When tetragonal BaMg2P2 [I4/mmm] is calculated with r²SCAN, the formation energy is -1.10 eV/atom.
We ran HSE on tetragonal Rh2CuSn [P4/mmm] and found that its formation energy is -0.44 eV/atom.
We ran r²SCAN on monoclinic BaPb4SnS6 [C2/m] and found that its formation energy is -0.93 eV/atom.
When monoclinic CdZn5SSe5 [Cm] is calculated with r²SCAN, the formation energy is -0.84 eV/atom.
We ran GGA-PBEsol on trigonal CsLiAg2Te2 [P-3m1] and found that its formation energy is -0.60 eV/atom.
We ran PET-OMat-S (machine-learned potential) on orthorhombic Ba2Au2SnSbGe4 [Amm2] and found that its formation energy is -0.46 eV/atom.
We ran GGA-PBEsol on orthorhombic GaAl2P2N [Imm2] and found that its formation energy is -0.50 eV/atom.
We ran r2SCAN+rVV10 on monoclinic Ti3S4Se2 [Cm] and found that its formation energy is -1.50 eV/atom.
We ran GGA-PBEsol on rhombohedral SrLaPSe [R3m] and found that its formation energy is -1.76 eV/atom.
When Bi4S3SeTe2 [R3m] is calculated with HSE06+D3(BJ), the formation energy is -0.37 eV/atom.
When orthorhombic ScMo2B4 [Immm] is calculated with r2SCAN+rVV10+SOC, the formation energy is -0.73 eV/atom.
We ran DFT-LDA on trigonal LaGeTaO6 [P-31c] (remark: doubtful: it includes the strain energy of another functional's geometry) and found that its formation energy is -3.04 eV/atom.
When rhombohedral Co3PdGeSi3 [R3] is calculated with HSE, the formation energy is -0.22 eV/atom.
We ran GGA-PBEsol on monoclinic SrZnSO5 [C2/c] and found that its formation energy is -1.56 eV/atom.
We ran r²SCAN on hexagonal Mg2ZnAl [P6_3/mmc] and found that its formation energy is 0.04 eV/atom.
When trigonal SrBi2Se6 [P-31m] is calculated with MACE-MPA-0 (machine-learned potential), the formation energy is -0.47 eV/atom.
We ran GGA-PBEsol on rock-salt GaAs [Fm-3m] and found that its formation energy is -0.05 eV/atom. Measurements on GaAs (F-43m) find a formation enthalpy of -17 kcal/mol (298 K).
When hexagonal KInO2 [P6_3/mmc] is calculated with GGA-PBEsol, the formation energy is -1.67 eV/atom.
When tetragonal Ir2ZnAl [P4/mmm] is calculated with GGA-PBEsol, the formation energy is -0.58 eV/atom.
When tetragonal Pd2PtAg [P4/mmm] is calculated with RPA@r2SCAN, the formation energy is -0.04 eV/atom.
We ran r²SCAN on tetragonal Cd3Pt4Cu [I4/mmm] and found that its formation energy is -0.32 eV/atom.
We ran PET-MAD-S 1.6 (machine-learned potential) on rhombohedral MgCd4Se5 [R3m] and found that its formation energy is -0.90 eV/atom.
We ran DFT-LDA on tetragonal MgZnSe2 [I-42d] and found that its formation energy is -0.94 eV/atom.
When orthorhombic Ca3S2Se [Immm] is calculated with r²SCAN, the formation energy is -2.40 eV/atom.